Calculated properties

1. reaction CH4* → CH3* + H* on Si-terminated tetragonal MoSi2(112) precovered with 6.5 CH3 per nm², 1.24 nm² cell: RPBE//rev-vdW-DF2 (remark: the surface itself rearranges; the layer rearranges into a higher form than its reference, and a lower one may exist; an adsorbed state may be short-lived; the layer has a lower arrangement that the search missed; may include a further rebuilding of the surface) ETS − E(separately adsorbed products) 1.16 eV